Simulation summary

Compound  Method  Remark  Zr-C distance in the transition state (breaking bond) [Å]  Magnitude of the transition state's imaginary frequency (rigid slab) [cm-1]  Net Bader charge on the adsorbate in the transition state [e]  Zero-point correction to the forward barrier [eV]
reaction Zr(N(CH3)2)* → Zr* + N(CH3)2* on Al-terminated D023-ZrAl3(110)  rev-vdW-DF2  the barrier may be too low, as DFT didn't follow the whole path; an earlier saddle may be higher  3.46  94  -0.21  -0.03